1. amorphous InGaZnO4 with a low mass density of 4.75 g cm⁻³, O atom (bonded to 2 In, 1 Ga and 1 Zn; 3.28 Å from the defect) at an O vacancy (charge +2; the missing O was bonded to 2 In and 1 Ga; nearest metals In at 1.9 Å, In at 2.5 Å, Ga at 2.7 Å, Ga at 3.4 Å and In at 3.8 Å): HSE06 on r2SCAN geometries (remark: such values missed their lab check; a learned potential made the glass) oxygen-17 quadrupolar coupling C_Q 1.72 MHz